Calculated properties

amorphous HfO2 with 6.7 OH/nm², diethylzinc adsorbed on a full inhibitor layer of (dimethylamino)trimethylsilane (bound by SiMe3(NMe2) + H* → SiC3H9* + C2H7N; 2.5 per nm²), simulation cell cross-section 1.19 nm²; HSE06-D3(BJ)//r2SCAN+rVV10 (remark: not checked against measurements; one patch of a glass that a learned potential made); molecular adsorption energy (negative if bound): -0.66 eV